At the r2SCAN+rVV10 level, a free-standing (100) film of 6 cation layers cut from polar orthorhombic (Pca21) ZrO2 (polar axis c, 1×2 cell, bare, doped with 1 Ge for Zr per 51 Å² cell, dopants in the second cation layer) (remark: not checked against measurements; includes the doped film's leaving its phase) shows a mean effective co-ordination number of germanium of 4.0, an average Ge–ligand distance in the first coordination shell of 1.788 angstrom, an average Bader charge of Ge of 2.45 e and an average change in host bond vectors far from the dopant sites of 0.30 angstrom.